DFT results

r2SCAN+rVV10 gives Cs4Y3NpTe8 (R-3m) a me* (DOS) of 0.59 mₑ, an effective conduction band density of states (300 K) of 1.1e+19 per cm³, an energy offset of the next same-spin conduction band of 0.00 eV, a spin splitting between the conduction band edges of 0.09 eV, a hole effective mass mh* of 0.92 mₑ and a DOS effective mass m*_DOS (holes) of 0.63 mₑ.
r2SCAN+rVV10 gives C18H16O4S2 (P-1) a me* (DOS) of 10 mₑ, an effective conduction band density of states (300 K) of 8.3e+20 per cm³, an energy difference between the first and second conduction bands of 1.56 eV, a hole effective mass mh* of 5.1 mₑ, a DOS effective mass m*_DOS (holes) of 7.7 mₑ and an effective density of states in the valence band at room temperature of 5.4e+20 per cm³.
r²SCAN predicts that GaTlK2O4 (I-4) has a me* (DOS) of 0.45 mₑ, an effective conduction band density of states (300 K) of 7.5e+18 per cm³, an energy difference between the first and second conduction bands of 4.69 eV, a hole effective mass mh* of 2.3 mₑ, a DOS effective mass m*_DOS (holes) of 2.3 mₑ and an effective density of states in the valence band at room temperature of 8.9e+19 per cm³.
r²SCAN gives CuTb2LiO2Se2 (P-4m2) a me* (DOS) of 0.61 mₑ, an effective conduction band density of states (300 K) of 1.2e+19 per cm³, an energy difference between the first and second conduction bands of 0.05 eV, a hole effective mass mh* of 1.0 mₑ, a DOS effective mass m*_DOS (holes) of 2.9 mₑ and an effective density of states in the valence band at room temperature of 1.2e+20 per cm³.
r²SCAN predicts that PaPuVO6 (P-31c) has a me* (DOS) of 2.8 mₑ, an effective conduction band density of states (300 K) of 1.2e+20 per cm³, an energy offset of the next same-spin conduction band of 0.00 eV, a spin splitting between the conduction band edges of 1.20 eV, a hole effective mass mh* of 6.6 mₑ and a DOS effective mass m*_DOS (holes) of 9.7 mₑ.
r2SCAN+U predicts that NaFeIn2F6 (Fm-3m) has a me* (DOS) of 34 mₑ, an effective conduction band density of states (300 K) of 5e+21 per cm³, an energy offset of the next same-spin conduction band of 0.00 eV, a hole effective mass mh* of 2.4 mₑ, a DOS effective mass m*_DOS (holes) of 5.8 mₑ and an effective density of states in the valence band at room temperature of 3.5e+20 per cm³.
r²SCAN predicts that Ba12SrCa3Ru8O36 (P-3m1) has a me* (DOS) of 9.4 mₑ, an effective conduction band density of states (300 K) of 7.2e+20 per cm³, an energy offset of the next same-spin conduction band of 0.00 eV, a hole effective mass mh* of 7.7 mₑ, a DOS effective mass m*_DOS (holes) of 7.2 mₑ and an effective density of states in the valence band at room temperature of 4.8e+20 per cm³.
r2SCAN+U predicts that TaCrSr4O8 (Cmmm) has a me* (DOS) of 3.0 mₑ, an effective conduction band density of states (300 K) of 1.3e+20 per cm³, an energy offset of the next same-spin conduction band of 0.04 eV, a hole effective mass mh* of 9.0 mₑ, a DOS effective mass m*_DOS (holes) of 8.8 mₑ and an effective density of states in the valence band at room temperature of 6.6e+20 per cm³.
r²SCAN gives WAl6Ca4O16 (I-4) a me* (DOS) of 0.55 mₑ, an effective conduction band density of states (300 K) of 1e+19 per cm³, an energy difference between the first and second conduction bands of 0.26 eV, a hole effective mass mh* of 8.5 mₑ, a DOS effective mass m*_DOS (holes) of 8.5 mₑ and an effective density of states in the valence band at room temperature of 6.3e+20 per cm³.
r²SCAN gives VAgCeO5 (C2/c) a me* (DOS) of 46 mₑ, an effective conduction band density of states (300 K) of 7.7e+21 per cm³, an energy difference between the first and second conduction bands of 0.00 eV, a hole effective mass mh* of 5.6 mₑ, a DOS effective mass m*_DOS (holes) of 9.3 mₑ and an effective density of states in the valence band at room temperature of 7.1e+20 per cm³.
r2SCAN+rVV10 predicts that PtLi2Br6 (P-31m) has a me* (DOS) of 8.1 mₑ, an effective conduction band density of states (300 K) of 5.8e+20 per cm³, an energy difference between the first and second conduction bands of 0.01 eV, a hole effective mass mh* of 2.0 mₑ, a DOS effective mass m*_DOS (holes) of 4.4 mₑ and an effective density of states in the valence band at room temperature of 2.3e+20 per cm³.
r²SCAN predicts that Yb3O4Br (Cmcm) has a me* (DOS) of 7.7 mₑ, an effective conduction band density of states (300 K) of 5.4e+20 per cm³, an energy offset of the next same-spin conduction band of 0.00 eV, a spin splitting between the conduction band edges of 3.74 eV, a hole effective mass mh* of 4.3 mₑ and a DOS effective mass m*_DOS (holes) of 3.7 mₑ.
r²SCAN gives CrSe3O9 (Cc) a me* (DOS) of 1.5 mₑ, an effective conduction band density of states (300 K) of 4.4e+19 per cm³, an energy offset of the next same-spin conduction band of 0.43 eV, a spin splitting between the conduction band edges of 1.58 eV, a hole effective mass mh* of 6.8 mₑ and a DOS effective mass m*_DOS (holes) of 5.3 mₑ.
r2SCAN+U gives Mn9Zn3O16 (P-4m2) a me* (DOS) of 1.7 mₑ, an effective conduction band density of states (300 K) of 5.4e+19 per cm³, an energy offset of the next same-spin conduction band of 0.03 eV, a spin splitting between the conduction band edges of 0.00 eV, a hole effective mass mh* of 3.5 mₑ and a DOS effective mass m*_DOS (holes) of 4.1 mₑ.
r²SCAN gives Ba2PuZrO6 (Fm-3m) a me* (DOS) of 40 mₑ, an effective conduction band density of states (300 K) of 6.3e+21 per cm³, an energy offset of the next same-spin conduction band of 0.00 eV, a DOS effective mass m*_DOS (holes) of 37 mₑ, an effective density of states in the valence band at room temperature of 5.6e+21 per cm³ and an energy separation to the next valence band of the same spin of 0.24 eV.
r²SCAN gives TiBiSbO6 (P312) a me* (DOS) of 1.2 mₑ, an effective conduction band density of states (300 K) of 3.2e+19 per cm³, an energy difference between the first and second conduction bands of 0.53 eV, a hole effective mass mh* of 0.67 mₑ, a DOS effective mass m*_DOS (holes) of 0.66 mₑ and an effective density of states in the valence band at room temperature of 1.3e+19 per cm³.
r²SCAN gives RhZn2F8 (C2/m) a me* (DOS) of 8.3 mₑ, an effective conduction band density of states (300 K) of 6e+20 per cm³, an energy offset of the next same-spin conduction band of 2.18 eV, a spin splitting between the conduction band edges of 1.86 eV, a hole effective mass mh* of 10 mₑ and a DOS effective mass m*_DOS (holes) of 5.2 mₑ.
r²SCAN predicts that AlCr (Fd-3m) has a me* (DOS) of 4.7 mₑ, an effective conduction band density of states (300 K) of 2.5e+20 per cm³, an energy offset of the next same-spin conduction band of 1.05 eV, a hole effective mass mh* of 0.81 mₑ, a DOS effective mass m*_DOS (holes) of 7.2 mₑ and an effective density of states in the valence band at room temperature of 4.9e+20 per cm³.
r2SCAN+rVV10 gives In4IBrCl2 (P2/m) a me* (DOS) of 0.23 mₑ, an effective conduction band density of states (300 K) of 2.8e+18 per cm³, an energy difference between the first and second conduction bands of 0.24 eV, a hole effective mass mh* of 0.32 mₑ, a DOS effective mass m*_DOS (holes) of 0.34 mₑ and an effective density of states in the valence band at room temperature of 5e+18 per cm³.
r2SCAN+rVV10 gives Cd3Mg2TeS4 (I-4m2) a me* (DOS) of 0.19 mₑ, an effective conduction band density of states (300 K) of 2.1e+18 per cm³, an energy difference between the first and second conduction bands of 1.55 eV, a hole effective mass mh* of 0.58 mₑ, a DOS effective mass m*_DOS (holes) of 3.6 mₑ and an effective density of states in the valence band at room temperature of 1.7e+20 per cm³.
r²SCAN gives Nb4HfBa3O15 (P4bm) a me* (DOS) of 3.2 mₑ, an effective conduction band density of states (300 K) of 1.4e+20 per cm³, an energy difference between the first and second conduction bands of 0.00 eV, a hole effective mass mh* of 0.81 mₑ, a DOS effective mass m*_DOS (holes) of 4.3 mₑ and an effective density of states in the valence band at room temperature of 2.3e+20 per cm³.
r2SCAN+rVV10 predicts that Tl3PmDy2S6 (C2/m) has a me* (DOS) of 3.6 mₑ, an effective conduction band density of states (300 K) of 1.7e+20 per cm³, an energy difference between the first and second conduction bands of 0.00 eV, a hole effective mass mh* of 0.36 mₑ, a DOS effective mass m*_DOS (holes) of 0.39 mₑ and an effective density of states in the valence band at room temperature of 6.1e+18 per cm³.
r2SCAN+U gives NiAc2PbO6 (C2/m) a me* (DOS) of 0.43 mₑ, an effective conduction band density of states (300 K) of 7.1e+18 per cm³, an energy offset of the next same-spin conduction band of 1.10 eV, a hole effective mass mh* of 0.96 mₑ, a DOS effective mass m*_DOS (holes) of 2.1 mₑ and an effective density of states in the valence band at room temperature of 7.7e+19 per cm³.
r²SCAN predicts that Ir2EuBa7O12 (R32) has a me* (DOS) of 9.2 mₑ, an effective conduction band density of states (300 K) of 7e+20 per cm³, an energy offset of the next same-spin conduction band of 0.01 eV, a hole effective mass mh* of 16 mₑ, a DOS effective mass m*_DOS (holes) of 8.9 mₑ and an effective density of states in the valence band at room temperature of 6.6e+20 per cm³.
r2SCAN+rVV10 predicts that Np2Tl3NaTe6 (C2/m) has a me* (DOS) of 14 mₑ, an effective conduction band density of states (300 K) of 1.2e+21 per cm³, an energy offset of the next same-spin conduction band of 0.00 eV, a hole effective mass mh* of 1.1 mₑ, a DOS effective mass m*_DOS (holes) of 1.6 mₑ and an effective density of states in the valence band at room temperature of 5.2e+19 per cm³.
r2SCAN+rVV10 gives YNaGe2Br8 (P-1) a me* (DOS) of 1.7 mₑ, an effective conduction band density of states (300 K) of 5.7e+19 per cm³, an energy difference between the first and second conduction bands of 0.12 eV, a hole effective mass mh* of 1.2 mₑ, a DOS effective mass m*_DOS (holes) of 1.9 mₑ and an effective density of states in the valence band at room temperature of 6.5e+19 per cm³.
r²SCAN predicts that Ba2PuHfN4 (P4mm) has a me* (DOS) of 1.3 mₑ, an effective conduction band density of states (300 K) of 3.7e+19 per cm³, an energy offset of the next same-spin conduction band of 0.29 eV, a spin splitting between the conduction band edges of 0.62 eV, a hole effective mass mh* of 4.8 mₑ and a DOS effective mass m*_DOS (holes) of 4.6 mₑ.
r2SCAN+rVV10 predicts that Sr5P3H (P6_3/mcm) has a me* (DOS) of 2.0 mₑ, an effective conduction band density of states (300 K) of 7e+19 per cm³, an energy difference between the first and second conduction bands of 0.00 eV, a hole effective mass mh* of 0.32 mₑ, a DOS effective mass m*_DOS (holes) of 0.33 mₑ and an effective density of states in the valence band at room temperature of 4.8e+18 per cm³.
r2SCAN+U+rVV10 gives MoNaCs2Br6 (Fm-3m) a me* (DOS) of 0.85 mₑ, an effective conduction band density of states (300 K) of 2e+19 per cm³, an energy offset of the next same-spin conduction band of 0.28 eV, a hole effective mass mh* of 2.4 mₑ, a DOS effective mass m*_DOS (holes) of 3.3 mₑ and an effective density of states in the valence band at room temperature of 1.5e+20 per cm³.
r²SCAN gives Cs2LiLaB2O6 (Pbcm) a me* (DOS) of 1.1 mₑ, an effective conduction band density of states (300 K) of 2.8e+19 per cm³, an energy difference between the first and second conduction bands of 0.04 eV, a hole effective mass mh* of 3.2 mₑ, a DOS effective mass m*_DOS (holes) of 3.5 mₑ and an effective density of states in the valence band at room temperature of 1.6e+20 per cm³.
r2SCAN+rVV10 gives C14H12Br2N2Pb (C2/c) a me* (DOS) of 13 mₑ, an effective conduction band density of states (300 K) of 1.1e+21 per cm³, an energy difference between the first and second conduction bands of 0.00 eV, a hole effective mass mh* of 3.0 mₑ, a DOS effective mass m*_DOS (holes) of 2.4 mₑ and an effective density of states in the valence band at room temperature of 9.5e+19 per cm³.
r2SCAN+U gives SrZnCoP2O8 (P-1) a me* (DOS) of 22 mₑ, an effective conduction band density of states (300 K) of 2.5e+21 per cm³, an energy offset of the next same-spin conduction band of 0.05 eV, a hole effective mass mh* of 47 mₑ, a DOS effective mass m*_DOS (holes) of 13 mₑ and an effective density of states in the valence band at room temperature of 1.1e+21 per cm³.